DFT results

compound, space group, case, theory, remark, total energy with respect to the P-3m1 configuration with 25% unlike-atom pairs [meV atom⁻¹]
Ag2TlRbTe2, "P-3m1, #164", "P-3m1 configuration, 62% heteroatomic pairs", DFT (PBEsol), -, 11.66
Ga2AuPdZr2, "P3m1, #156", "P3m1 configuration, 50% heteroatomic pairs", DFT (r2SCAN), doubtful: it includes the strain energy of another functional's geometry, 8.694